First-principles data

Q: What does r2SCAN+rVV10 give for a Pca2_1 Hf0.5Zr0.5O2 (101) slab in vacuum (8 cation layers) (polar axis c, Hf and Zr in alternate planes, with 1 NH3 taken up on each face per 37 Å² cell) (remark: not checked against measurements; it may have no barrier to the lower form; only metastable)?
A: The ⟨q_Bader⟩ of cations in cation layer 7 (numbered from the surface that P points to) is 2.66 e and the ⟨q_Bader⟩ of cations in cation layer 8 (numbered from the surface that P points to) is 2.62 e.